Simulation summary

According to r2SCAN with HSE06's shift, glassy Hf24Zr5.7Ti3.7O66.7 (remark: a learned potential made the glass) has a calculated Tauc gap of 4.466 eV and a refractive index at 633 nm of 2.135.
According to r2SCAN+rVV10, amorphous B50Si36Al8Ca6 oxide (remark: a learned potential made the glass) has a high-frequency relative permittivity (ε∞) of 2.21 and a static dielectric constant of 4.57.